Computed values

1. atomic oxygen on the W(110) surface following a 1.35 L O2 exposure at 350 K: BEEF-vdW (VASP) differential O adsorption energy at the final coverage -3.92 eV, integral adsorption energy per O atom -3.97 eV